Formula, Case, Functional, Result
pristine NiAl(110), "O atom (bonded to S, and to Al and Ni of the surface) of intact adsorbed SO2, coverage 1.08 per nm²", r2SCAN+rVV10, bond length O-S 1.65 Å; bond length O-Al (to the surface) 1.84 Å; bond length O-Ni (to the surface) 2.20 Å; height above the adsorbate-free surface's top heavy atom 1.4 Å
pristine RuAl(110), "O atom (bonded to S) of intact adsorbed SO2, coverage 1.00 per nm²", r2SCAN+rVV10, bond length O-S 1.45 Å; height above the adsorbate-free surface's top heavy atom 3.0 Å